When LuPd3Au (space group Cm) is calculated with HSE06 (remark: doubtful: it includes the strain energy of another functional's geometry), the formation energy referenced to the I4/m phases of LuPd4 and LuAu4 is -14.16 meV/atom.